Compound  System  Method  Remark  Trap energy E$_{T}$ − E$_{V}$ for the +2/0 transition, with E$_{V}$ of 4H-SiC [eV]
an O vacancy near the interface of nitrided SiO2 on the polar faces of 4H-SiC  5.4 Å into the amorphous SiO2 from interface 2, the C face, (000-1), of 4H-SiC against nitrided SiO2, at a site bonded to 2 Si  TASK  one site in one model; a lower state of another sort isn't counted; not converged with the cell's size; the same calculation in HSE06 missed its lab check  0.19